First-principles data

orthorhombic K₂Mo₂O₇ [Cmce, #64] by r2SCAN meta-GGA → density ρ 3.36 g/cm^3, energy relative to competing phases 12 meV per atom, crystal binding energy relative to isolated atoms 5.22 eV/atom
orthorhombic Ba₂MnO₃ [Pnma, #62] by r²SCAN+U → density ρ 5.90 g/cm^3, energy relative to competing phases 33 meV per atom
tetragonal spinel CuMn₂O₄ by r2SCAN meta-GGA → density ρ 5.50 g/cm^3, energy relative to competing phases 28 meV per atom, crystal binding energy relative to isolated atoms 4.81 eV/atom, DOS(E_F) 0.47 per eV per atom [observed: CuMn2O4 (Fd-3m): density = 5270 kg/m³]
orthorhombic Ba₂In₂O₅ [Ama2, #40] by r²SCAN+U → density ρ 6.32 g/cm^3, energy relative to competing phases 6 meV per atom